{"compound": "Al_Si defect 4.6 Å beneath the Si/Ti-terminated (131) surface of C54 TiSi2", "system": "indices refer to a cell with a < b < c", "method": "rev-vdW-DF2", "vertical offset of Al above the highest atoms of the clean substrate [Å]": -4.59, "Al off-centering distance [Å]": 0.01, "shortest d(Al–Si) [Å]": 2.56, "shortest d(Al–Ti) [Å]": 2.60, "AIM atomic charge q_Al [e]": 0.82, "maximum relaxation distance of any host atom [Å]": 0.08}
{"compound": "Al substituting for one Si atom at a depth of 3.0 Å in Co/Si-terminated CoSi(100)", "method": "rev-vdW-DF2", "vertical offset of Al above the highest atoms of the clean substrate [Å]": -2.97, "Al off-centering distance [Å]": 0.02, "shortest d(Al–Co) [Å]": 2.37, "shortest d(Al–Si) [Å]": 2.69, "AIM atomic charge q_Al [e]": 1.97, "maximum relaxation distance of any host atom [Å]": 0.09}